At the harmonic transition-state theory on rev-vdW-DF2 level, the reaction CHCHO* → CHCO* + H* on W(110) (remark: this method missed its lab check on barriers) shows a log10 of the forward rate constant in s⁻¹ (200 °C) of 8.0, a log10 of the forward rate constant in s⁻¹ (300 °C) of 8.8, a log10 of the forward rate constant in s⁻¹ (400 °C) of 9.5 and a log10 of the backward rate constant in s⁻¹ (300 °C, per site at unit coverages) of 2.7. According to harmonic transition-state theory on optB88-vdW//rev-vdW-DF2, the reaction Ru(EtCp)(dmpd)* → Ru(EtCp)* + dmpd* on Ru(0001) precovered with 5.0 H per nm² (1.59 nm² cell, dmpd: 2,4-dimethylpentadienyl) (remark: the same calculation in rev-vdW-DF2 missed its lab check on clean surfaces' barriers; the search may have missed a lower arrangement of the layer; DFT didn't follow the whole path; may be too fast, as any rise to the separated fragments isn't counted) has a log10 of the forward rate constant in s⁻¹ (200 °C) of 6.2, a log10 of the forward rate constant in s⁻¹ (300 °C) of 7.3 and a log10 of the forward rate constant in s⁻¹ (400 °C) of 8.2. At the harmonic transition-state theory on RPBE//rev-vdW-DF2 level, the reaction Ta(N(CH3)2)2(NH3)* → Ta(N(CH3)2)(NH3)* + N(CH3)2* on N-terminated ε-TaN(10-11) (remark: close to its periodic image, so may depend on the cell's size) shows a log10 of the forward rate constant in s⁻¹ (200 °C) of 8.0, a log10 of the forward rate constant in s⁻¹ (300 °C) of 9.0, a log10 of the forward rate constant in s⁻¹ (400 °C) of 9.8 and a log10 of the backward rate constant in s⁻¹ (300 °C, per site at unit coverages) of 1.4. At the harmonic transition-state theory on optB88-vdW//rev-vdW-DF2 level, the reaction Co(CO)3(NO)* → Co(CO)3* + NO* on Co/Si-terminated CoSi(100) precovered with 6.8 Cl per nm² (1.17 nm² cell) (remark: the same calculation in rev-vdW-DF2 missed its lab check on clean surfaces' barriers; the surface itself rearranges; a bond is so stretched that an adsorbate may be little more than its pieces; the layer rearranges into a higher form than its reference, and a lower one may exist; may be too fast, as any rise to the separated fragments isn't counted) shows a log10 of the forward rate constant in s⁻¹ (200 °C) of -0.3, a log10 of the forward rate constant in s⁻¹ (300 °C) of 2.0 and a log10 of the forward rate constant in s⁻¹ (400 °C) of 3.6. According to harmonic transition-state theory on optB88-vdW//rev-vdW-DF2, the reaction Al(N(CH3)2)I2* → Al(N(CH3)2)I* + I* on Al-terminated θ-CuAl2(001) (remark: the same calculation in rev-vdW-DF2 missed its lab check on barriers) has a log10 of the forward rate constant in s⁻¹ (200 °C) of 11.7, a log10 of the forward rate constant in s⁻¹ (300 °C) of 11.8, a log10 of the forward rate constant in s⁻¹ (400 °C) of 11.9, a log10 of the backward rate constant in s⁻¹ (300 °C, per site at unit coverages) of 10.2 and a log10 of the reaction probability per collision from the gas (300 °C) of 0.0. At the harmonic transition-state theory on optB88-vdW//rev-vdW-DF2 level, the reaction Mo((CH3)3CN)2(N(CH3)2)2* → Mo(CH3C(CH2)(CH3)N)((CH3)3CN)(N(CH3)2)2* + H* on Mo(111) (remark: the same calculation in rev-vdW-DF2 missed its lab check on barriers) shows a log10 of the forward rate constant in s⁻¹ (200 °C) of 7.9, a log10 of the forward rate constant in s⁻¹ (300 °C) of 8.8, a log10 of the forward rate constant in s⁻¹ (400 °C) of 9.4, a log10 of the backward rate constant in s⁻¹ (300 °C, per site at unit coverages) of 4.8 and a log10 of the reaction probability per collision from the gas (300 °C) of 0.0. According to harmonic transition-state theory on r²SCAN+rVV10//rev-vdW-DF2, the reaction CNH2* → NH2* + C* on Si-terminated hexagonal MoSi2(10-11) (remark: the same calculation in rev-vdW-DF2 missed its lab check on barriers) has a log10 of the forward rate constant in s⁻¹ (200 °C) of -1.6, a log10 of the forward rate constant in s⁻¹ (300 °C) of 0.9, a log10 of the forward rate constant in s⁻¹ (400 °C) of 2.6 and a log10 of the backward rate constant in s⁻¹ (300 °C, per site at unit coverages) of -9.7. According to harmonic transition-state theory on RPBE//rev-vdW-DF2, the reaction SiCl2F* → SiClF* + Cl* on Si-terminated NiSi2(111) has a log10 of the forward rate constant in s⁻¹ (200 °C) of 2.1, a log10 of the forward rate constant in s⁻¹ (300 °C) of 3.9, a log10 of the forward rate constant in s⁻¹ (400 °C) of 5.2 and a log10 of the backward rate constant in s⁻¹ (300 °C, per site at unit coverages) of 4.5. According to harmonic transition-state theory on r²SCAN+rVV10//rev-vdW-DF2, the reaction H2* + O* → OH* + H* on Ru/Si-terminated CsCl-type RuSi(110) (remark: the same calculation in rev-vdW-DF2 missed its lab check on barriers) has a log10 of the forward rate constant in s⁻¹ (200 °C, per site at unit coverages) of 3.7, a log10 of the forward rate constant in s⁻¹ (300 °C, per site at unit coverages) of 5.3, a log10 of the forward rate constant in s⁻¹ (400 °C, per site at unit coverages) of 6.4 and a log10 of the backward rate constant in s⁻¹ (300 °C, per site at unit coverages) of 5.8. At the harmonic transition-state theory on optB88-vdW//rev-vdW-DF2 level, the reaction AlH(N(CH3)2)* → Al(N(CH3)2)* + H* on Al-terminated γ-TiAl(110) (remark: the same calculation in rev-vdW-DF2 missed its lab check on barriers; no saddle, as the path falls straight to the products) shows a log10 of the forward rate constant in s⁻¹ (200 °C) of 8.8, a log10 of the forward rate constant in s⁻¹ (300 °C) of 9.3, a log10 of the forward rate constant in s⁻¹ (400 °C) of 9.7 and a log10 of the backward rate constant in s⁻¹ (300 °C, per site at unit coverages) of 9.6. According to harmonic transition-state theory on rev-vdW-DF2, Al(C2H5)* → Al* + C2H5* on the Al/Ni-terminated NiAl(110) surface (remark: this method missed its lab check on barriers) has a log10 of the forward rate constant in s⁻¹ (200 °C) of -2.5, a log10 of the forward rate constant in s⁻¹ (300 °C) of 0.1, a log10 of the forward rate constant in s⁻¹ (400 °C) of 1.8 and a log10 of the backward rate constant in s⁻¹ (300 °C, per site at unit coverages) of 10.9. At the harmonic transition-state theory on rev-vdW-DF2 level, the reaction Rh(EtCp)(CO)2* + O* → Rh(EtCp)(CO)* + CO2* on Rh(111) (remark: this method missed its lab check on barriers) shows a log10 of the forward rate constant in s⁻¹ (200 °C, per site at unit coverages) of -0.9, a log10 of the forward rate constant in s⁻¹ (300 °C, per site at unit coverages) of 1.5, a log10 of the forward rate constant in s⁻¹ (400 °C, per site at unit coverages) of 3.2 and a log10 of the backward rate constant in s⁻¹ (300 °C, per site at unit coverages) of 2.7. According to harmonic transition-state theory on r²SCAN+rVV10//rev-vdW-DF2, the formation of 2 CCC* from open-chain C6* on CoSi2(111) with Si termination (chain-C6: a chain of bare carbon atoms) (remark: the same calculation in rev-vdW-DF2 missed its lab check on barriers; the surface itself rearranges; a much lower path may exist) has a log10 of the forward rate constant in s⁻¹ (200 °C) of -9.3, a log10 of the forward rate constant in s⁻¹ (300 °C) of -5.2, a log10 of the forward rate constant in s⁻¹ (400 °C) of -2.3 and a log10 of the backward rate constant in s⁻¹ (300 °C, per site at unit coverages) of 5.3. According to harmonic transition-state theory on optB88-vdW//rev-vdW-DF2, splitting of CC(O)CHC(CF2)O* into co-products CHC(CF2)O* and CCO* on the (111) face of copper (remark: the same calculation in rev-vdW-DF2 missed its lab check on barriers; a lower path, on which other bonds change too, may exist) has a log10 of the forward rate constant in s⁻¹ (200 °C) of 5.2, a log10 of the forward rate constant in s⁻¹ (300 °C) of 6.7, a log10 of the forward rate constant in s⁻¹ (400 °C) of 7.7 and a log10 of the backward rate constant in s⁻¹ (300 °C, per site at unit coverages) of 3.2. At the harmonic transition-state theory on rev-vdW-DF2 level, the reaction Al(CH3)2Cl* → Al(CH3)2* + Cl* on Al-terminated RuAl(100) (remark: this method missed its lab check on barriers) shows a log10 of the forward rate constant in s⁻¹ (200 °C) of 7.4, a log10 of the forward rate constant in s⁻¹ (300 °C) of 8.4, a log10 of the forward rate constant in s⁻¹ (400 °C) of 9.1, a log10 of the backward rate constant in s⁻¹ (300 °C, per site at unit coverages) of 11.9 and a log10 of the reaction probability per collision from the gas (300 °C) of 0.0. According to harmonic transition-state theory on optB88-vdW//rev-vdW-DF2, the reaction dmap* + O* → CH3N(CH2)CH2CH(CH3)O* + OH* on Ni(111) (dmap: 1-dimethylamino-2-propoxide) (remark: the same calculation in rev-vdW-DF2 missed its lab check on barriers) has a log10 of the forward rate constant in s⁻¹ (200 °C, per site at unit coverages) of -1.7, a log10 of the forward rate constant in s⁻¹ (300 °C, per site at unit coverages) of 0.8, a log10 of the forward rate constant in s⁻¹ (400 °C, per site at unit coverages) of 2.6 and a log10 of the backward rate constant in s⁻¹ (300 °C, per site at unit coverages) of 3.0.